DFT results

amorphous InGaZnO4 (cooled at 270 K/ps), O atom (bonded to 4 In; 3.45 Å from the defect) at an O vacancy holding one H (charge +1; as H on metal; the missing O was bonded to 2 In and 2 Zn; nearest metals Zn at 2.0 Å, Zn at 2.0 Å, In at 2.1 Å, Zn at 3.2 Å and Ga at 3.3 Å) by DFT (r2SCAN) (remark: not checked against measurements; a learned potential made the glass; includes a lasting rearrangement of the glass; without the cell's charged background, about 0.2 eV higher per unit of positive charge; with the core hole its sign may differ) → ΔE_B(O 1s, initial state) with respect to the pristine-film O average 0.20 eV, initial-state O 1s core-level shift (CLS) from the same atom's binding energy in the pristine structure 0.06 eV
wurtzite zinc monoxide, Zn vacancy (VZn), net magnetization 1 μB (q = -1), 0 μB (q = -2) by r2SCAN + one-dimensional multiphonon theory with HSE06 coupling (remark: such values missed their lab check badly, and real capture can be far faster) → σ_n(T = 300 K) for direct multiphonon capture of an electron at a defect of charge -1 1.9e-19 cm²
amorphous In-Ga-Zn oxide (In:Ga:Zn = 1:3:2), Zn atom (with a share of the trapped electrons; neighbours O at 1.92, 1.92 and 1.98 Å; nearest metal Ga at 2.51 Å; 4.36 Å from the defect) at an O vacancy holding one H (charge -1; as H on metal; the missing O was bonded to 2 In, 1 Ga and 1 Zn; nearest metals In at 2.0 Å, In at 2.2 Å, Ga at 2.2 Å, Zn at 2.3 Å and Ga at 3.5 Å) by DFT (r2SCAN) (remark: not checked against measurements; a learned potential made the glass; metals trap two of the electrons, and in HSE06 such forms are almost never as stable as charge +1; without the cell's charged background, about 0.2 eV higher per unit of positive charge; with the core hole its sign may differ) → ΔE_B(Zn 1s, initial state) with respect to the pristine-film Zn average 0.95 eV, initial-state Zn 1s core-level shift (CLS) from the same atom's binding energy in the pristine structure 1.59 eV
a-In–Ga–Zn–O with cation ratio In:Ga:Zn = 3:1:2, Ga atom (bonded to 4 O at 1.83 to 1.88 Å), defect-free quenched configuration #4 by r2SCAN with semicore states (remark: such values missed their lab check; a learned potential made the glass) → ⁷¹Ga quadrupolar coupling constant C_Q 16.4 MHz